Computed values

Q: What does TPSS give for HfVS4 [#7] (remark: doubtful: it includes the strain energy of another functional's geometry)?
A: The formation energy per atom is -1.02 eV per atom.

Task: estimate the r2SCAN+rVV10 result for In2AlP3 [#9] (remark: doubtful: it includes the strain energy of another functional's geometry).
Answer: formation energy per atom -0.47 eV per atom